DFT results

Task: estimate the r²SCAN result for Ni5 Sc4 Zr1 (space group P4/mmm).
Answer: volume-specific absorption cross-section σ_abs/V of a small sphere in H₂O (400–700 nm) 18 μm²/μm³ and volume-specific absorption cross-section σ_abs/V of a small sphere in H₂O (700–1350 nm) 9.6 μm²/μm³

Q: What does r²SCAN give for Pd5 Sb1 (space group C2/m)?
A: The volume-specific absorption cross-section σ_abs/V of a small sphere in H₂O (400–700 nm) is 19 μm²/μm³ and the volume-specific absorption cross-section σ_abs/V of a small sphere in H₂O (700–1350 nm) is 4.0 μm²/μm³.